DFT results

[PBE] In4Al2As3N3 (space group Cm): mean bond length at the N site for 2-fold coordination = 2.016 Å, mean bond length at the As site for 2-fold coordination = 2.506 Å